hexagonal Ti₂CSn (space group P6₃/mmc), fixed Hf₂CSn cell by PET-MAD-S 1.6 (machine-learned potential) (remark: without LO-TO splitting) => highest zone-center phonon frequency 502 cm⁻¹
Ba2CaTi3O9 (space group Amm2), -1.5% biaxial strain in the (001) plane by DFT-PBE => volume 12.7 Å³ per atom